DFT results

Within r2SCAN, O vacancy with 2 added H atoms near the monoclinic HfO2(001)/amorphous SiO2 interface (defect depth 5.9 Å from interface 1, host m-HfO2) (remark: one site in one model; one charge is only metastable; an unsure charge correction; its depth differs with its charge; the same calculation in HSE06 missed its lab check) is found to have an E(-2/-4) − Ev, m-HfO2 of 4.80 eV and an E(-3/-4) − Ev, m-HfO2 of 4.81 eV.